compound  space group  functional  computed minimum direct band gap [eV]  computed SOC-corrected band gap [eV]
Ca5IBr4F5  P4/n  hybrid DFT (HSE06)  6.19  5.93